{"formula": "shorted parallel-plate capacitor made of (0001)-oriented WZ Al0.67Sc0.33N and (111)-oriented, titanium-terminated TiN electrodes", "case": "8 cation planes thick, ordered alloy with zigzag chains of the rarer cation, rock-salt TiN strained to fit the film, abrupt single-domain model, with Pt in place of the metal of the electrode's first plane at its top interface", "xc": "r²SCAN+rVV10", "remark": "not checked against measurements; the electrode is strained by up to 5.6%; an electrode reconstructed; such voltages were far off in lab checks, mostly with the wrong sign", "built-in bias from the top-minus-bottom electron barrier difference at zero electric displacement [V]": 0.76}